| crystal | system | theory | remark | ⁷¹Ga NMR quadrupolar coupling parameter C_Q [MHz] |
|---|---|---|---|---|
| amorphous InGaZnO4 of low density (5.53 g/cm³) | Ga atom (bonded to 5 O; 3.90 Å from the defect) at interstitial H (charge -1; as a hydroxyl; nearest metals In at 2.5 Å, In at 2.7 Å, Ga at 2.9 Å, In at 3.0 Å and Ga at 3.0 Å) | LAK on r2SCAN geometries | such values missed their lab check; a learned potential made the glass; it may ionize in a larger cell; metals trap two of the electrons, and in HSE06 such forms are almost never as stable as charge +1 | -11.7 |